Q: What does PET-OMAD-S (machine-learned potential) give for CaCu2Al (P63/mmc)?
A: The elastic stiffness constant C44 is 16.64 GPa, the Hill-averaged Poisson ratio is 0.259, the polycrystalline longitudinal sound velocity is 4.656 km/s, the polycrystalline transverse sound velocity is 2.654 km/s and the Debye temperature from elastic constants is 330.9 K.

Task: estimate the MACE-MPA-0 (machine-learned potential) result for RhCu3Al3 (R3m).
Answer: elastic stiffness constant C44 48.50 GPa, Hill-averaged Poisson ratio 0.320, polycrystalline longitudinal sound velocity 5.303 km/s, polycrystalline transverse sound velocity 2.728 km/s and Debye temperature from elastic constants 379.2 K

Q: What does MACE-MPA-0 (machine-learned potential) give for AlGaCo4Ti2 (P4/mmm)?
A: The elastic stiffness constant C44 is 98.77 GPa, the Hill-averaged Poisson ratio is 0.321, the polycrystalline longitudinal sound velocity is 6.117 km/s, the polycrystalline transverse sound velocity is 3.139 km/s and the Debye temperature from elastic constants is 452.3 K.

Q: What does PET-MAD-S 1.6 (machine-learned potential) give for Ga5N2PAs2 (R3m)?
A: The elastic stiffness constant C44 is 50.48 GPa, the Hill-averaged Poisson ratio is 0.267, the Vickers hardness (empirical model) is 7.959 GPa, the polycrystalline longitudinal sound velocity is 5.580 km/s, the polycrystalline transverse sound velocity is 3.145 km/s and the Debye temperature from elastic constants is 402.2 K.

Q: What does MACE-MPA-0 (machine-learned potential) give for Cd5TiSc4 (P4/mmm)?
A: The elastic stiffness constant C44 is 59.59 GPa and the Hill-averaged Poisson ratio is 0.304.

Q: What does MACE-MPA-0 (machine-learned potential) give for Ga2IrSc5 (I4/mmm) (in the unit cell of Ti5IrGa2)?
A: The elastic stiffness constant C44 is 58.01 GPa, the Hill-averaged Poisson ratio is 0.400, the polycrystalline longitudinal sound velocity is 5.646 km/s, the polycrystalline transverse sound velocity is 2.301 km/s and the Debye temperature from elastic constants is 308.7 K.

Task: estimate the Stillinger-Weber (force field) result for ZnCdSe2 (R3m).
Answer: elastic stiffness constant C44 24.40 GPa, Hill-averaged Poisson ratio 0.286, polycrystalline longitudinal sound velocity 4.247 km/s, polycrystalline transverse sound velocity 2.323 km/s and Debye temperature from elastic constants 263.5 K

Task: estimate the PET-OMat-S (machine-learned potential) result for CdPb6Se7 (I4/mmm).
Answer: elastic stiffness constant C44 12.21 GPa, Hill-averaged Poisson ratio 0.273, polycrystalline longitudinal sound velocity 3.013 km/s, polycrystalline transverse sound velocity 1.684 km/s and Debye temperature from elastic constants 181.1 K

Task: estimate the rVV10 result for SbS (P-3m1).
Answer: elastic stiffness constant C44 22.13 GPa and Hill-averaged Poisson ratio 0.280

Task: estimate the PET-MAD-S 1.6 (machine-learned potential) result for Pd2Pt2Ba2Sb3 (I-4m2).
Answer: elastic stiffness constant C44 25.69 GPa, Hill-averaged Poisson ratio 0.347, polycrystalline longitudinal sound velocity 3.610 km/s, polycrystalline transverse sound velocity 1.748 km/s and Debye temperature from elastic constants 198.5 K

Q: What does PET-OMat-S (machine-learned potential) give for ZnPt4Fe (P4/mmm)?
A: The elastic stiffness constant C44 is 80.31 GPa, the Hill-averaged Poisson ratio is 0.339, the polycrystalline longitudinal sound velocity is 4.061 km/s, the polycrystalline transverse sound velocity is 2.003 km/s and the Debye temperature from elastic constants is 273.1 K.

Task: estimate the MACE-MPA-0 (machine-learned potential) result for Al2SnNi4Y (R-3m).
Answer: elastic stiffness constant C44 27.03 GPa, Hill-averaged Poisson ratio 0.335, polycrystalline longitudinal sound velocity 4.518 km/s, polycrystalline transverse sound velocity 2.250 km/s and Debye temperature from elastic constants 299.3 K

Task: estimate the PET-OMat-S (machine-learned potential) result for Sn2AuCu9 (P4/mmm) (in the unit cell of Pd9AuSn2).
Answer: elastic stiffness constant C44 16.72 GPa, Hill-averaged Poisson ratio 0.345, polycrystalline longitudinal sound velocity 2.698 km/s, polycrystalline transverse sound velocity 1.313 km/s and Debye temperature from elastic constants 173.3 K

Task: estimate the DFT-HSE06 result for VNbN (P4/nmm).
Answer: elastic stiffness constant C44 125.5 GPa, Hill-averaged Poisson ratio 0.287, polycrystalline longitudinal sound velocity 8.019 km/s, polycrystalline transverse sound velocity 4.383 km/s and Debye temperature from elastic constants 646.2 K

Q: What does MACE-MPA-0 (machine-learned potential) give for Mg4SnO5 (I4/mmm)?
A: The elastic stiffness constant C44 is 20.22 GPa, the Hill-averaged Poisson ratio is 0.359, the polycrystalline longitudinal sound velocity is 5.789 km/s, the polycrystalline transverse sound velocity is 2.712 km/s and the Debye temperature from elastic constants is 401.1 K.

Q: What does PET-MAD-S 1.6 (machine-learned potential) give for ZrTiSn2Se2 (P4mm)?
A: The elastic stiffness constant C44 is 28.99 GPa and the Hill-averaged Poisson ratio is 0.309.

Q: What does PET-OMat-S (machine-learned potential) give for PtK4P2 (R-3m)?
A: The elastic stiffness constant C44 is 5.45 GPa, the Hill-averaged Poisson ratio is 0.302, the polycrystalline longitudinal sound velocity is 3.103 km/s, the polycrystalline transverse sound velocity is 1.652 km/s and the Debye temperature from elastic constants is 168.6 K.

Q: What does MACE-MPA-0 (machine-learned potential) give for Pt2ScSi2 (I4/mmm)?
A: The elastic stiffness constant C44 is 51.34 GPa, the Hill-averaged Poisson ratio is 0.429, the polycrystalline longitudinal sound velocity is 4.353 km/s, the polycrystalline transverse sound velocity is 1.538 km/s and the Debye temperature from elastic constants is 205.5 K.

Task: estimate the MACE-MPA-0 (machine-learned potential) result for Ir8Mg (I4/mmm).
Answer: elastic stiffness constant C44 199.6 GPa, Hill-averaged Poisson ratio 0.284, polycrystalline longitudinal sound velocity 5.350 km/s, polycrystalline transverse sound velocity 2.938 km/s and Debye temperature from elastic constants 400.0 K

Q: What does MACE-MPA-0 (machine-learned potential) give for Sc2TiBiO6 (R3)?
A: The elastic stiffness constant C44 is 49.37 GPa, the Hill-averaged Poisson ratio is 0.339, the polycrystalline longitudinal sound velocity is 5.923 km/s, the polycrystalline transverse sound velocity is 2.925 km/s and the Debye temperature from elastic constants is 418.5 K.

Q: What does DFT (LDA) give for Cs3PoF (Pm-3m)?
A: The elastic stiffness constant C44 is 11.22 GPa, the Hill-averaged Poisson ratio is 0.286, the polycrystalline longitudinal sound velocity is 2.754 km/s, the polycrystalline transverse sound velocity is 1.508 km/s and the Debye temperature from elastic constants is 151.9 K.

Task: estimate the EAM (force field) result for Ni9FeTi2 (P4/mmm).
Answer: elastic stiffness constant C44 99.17 GPa, Hill-averaged Poisson ratio 0.315, polycrystalline longitudinal sound velocity 5.402 km/s, polycrystalline transverse sound velocity 2.808 km/s and Debye temperature from elastic constants 410.9 K

Task: estimate the PET-MAD-S 1.6+D3(BJ) (machine-learned potential) result for Sc2H2FBr3 (P3m1).
Answer: elastic stiffness constant C44 9.84 GPa and Hill-averaged Poisson ratio 0.260

Q: What does PET-OMAD-S (machine-learned potential) give for SnZnTa4C2 (P-6m2)?
A: The elastic stiffness constant C44 is 84.12 GPa, the Hill-averaged Poisson ratio is 0.313, the polycrystalline longitudinal sound velocity is 4.550 km/s, the polycrystalline transverse sound velocity is 2.375 km/s and the Debye temperature from elastic constants is 323.4 K.

Task: estimate the MACE-MPA-0 (machine-learned potential) result for Y5La3Sb8 (R-3m).
Answer: elastic stiffness constant C44 45.58 GPa, Hill-averaged Poisson ratio 0.249, polycrystalline longitudinal sound velocity 4.074 km/s, polycrystalline transverse sound velocity 2.356 km/s and Debye temperature from elastic constants 245.4 K

Task: estimate the PET-OMat-S (machine-learned potential) result for GaRuMn2N (P4/mmm).
Answer: elastic stiffness constant C44 85.10 GPa, Hill-averaged Poisson ratio 0.274, polycrystalline longitudinal sound velocity 5.788 km/s, polycrystalline transverse sound velocity 3.228 km/s and Debye temperature from elastic constants 472.9 K

Q: What does MACE-MPA-0 (machine-learned potential) give for WMoC2 (P-6m2) (in the unit cell of NbMoC2)?
A: The elastic stiffness constant C44 is 115.5 GPa, the Hill-averaged Poisson ratio is 0.295, the polycrystalline longitudinal sound velocity is 6.893 km/s, the polycrystalline transverse sound velocity is 3.719 km/s and the Debye temperature from elastic constants is 556.1 K.

Q: What does PET-OMat-S (machine-learned potential) give for GaNi12Fe2Ge (I4/mmm)?
A: The elastic stiffness constant C44 is 117.4 GPa, the Hill-averaged Poisson ratio is 0.296, the polycrystalline longitudinal sound velocity is 5.797 km/s, the polycrystalline transverse sound velocity is 3.120 km/s and the Debye temperature from elastic constants is 463.6 K.

Q: What does PET-OMat-S (machine-learned potential) give for Mg2Hg3S4Se (I-4m2)?
A: The elastic stiffness constant C44 is 24.82 GPa, the Hill-averaged Poisson ratio is 0.346, the polycrystalline longitudinal sound velocity is 3.618 km/s, the polycrystalline transverse sound velocity is 1.754 km/s and the Debye temperature from elastic constants is 197.7 K.

Task: estimate the EAM (force field) result for Pd3Co4Fe3 (P3m1).
Answer: elastic stiffness constant C44 43.62 GPa, Hill-averaged Poisson ratio 0.354, polycrystalline longitudinal sound velocity 4.798 km/s, polycrystalline transverse sound velocity 2.282 km/s and Debye temperature from elastic constants 328.2 K

Q: What does SevenNet-0 (machine-learned potential) give for RhAuSe2 (P6_3/mmc)?
A: The elastic stiffness constant C44 is 9.34 GPa, the Hill-averaged Poisson ratio is 0.418, the polycrystalline longitudinal sound velocity is 3.612 km/s, the polycrystalline transverse sound velocity is 1.356 km/s and the Debye temperature from elastic constants is 160.8 K.

Q: What does PET-OMAD-S+D3(BJ) (machine-learned potential) give for In2Al4As3Bi3 (P3m1)?
A: The elastic stiffness constant C44 is 20.05 GPa, the Hill-averaged Poisson ratio is 0.319, the polycrystalline longitudinal sound velocity is 3.701 km/s, the polycrystalline transverse sound velocity is 1.908 km/s and the Debye temperature from elastic constants is 209.6 K.